{"compound": "Sr_Hf point defect in Pca21-HfO2, located at the 90° domain wall (head-to-tail configuration, wall plane (011))", "system": "twinning operation (a,c,b) with b and c exchanged, wall area per defect 74 Å², defect charge state -2, at (x, y, z) = (0, 0, 0) in the nonpolar parent cell, oxygen not exiting its cation tetrahedron during wall migration", "method": "PBEsol on r2SCAN+rVV10 geometries", "remark": "not checked against measurements; the periodic cell distorts the wall's potential step; the wall slides freely from some places; uncorrected for its images' field, which can attract the wall", "overall migration barrier of the domain wall past the defect in the easier direction [eV]": 0.417, "highest overall energy barrier for domain-wall motion past the defect in the harder direction [eV]": 0.582}